Calculated properties

ordered Ba0.5Sr0.5GaF5 [C2] by DFT-HSE06 => mean atomic volume 16.7 Å3/atom